First-principles data

monoclinic HfO2 in P21/c, Al on Hf's site next to Ba on Hf's site | r2SCAN meta-GGA (remark: the host may rearrange around Al_Hf–Ba_Hf(0); the host may rearrange around Ba_Hf(0)) | E_b (positive if bound) for (Al_Hf–Ba_Hf)⁰ formed from Al_Hf⁰ + Ba_Hf⁰ 2.09 eV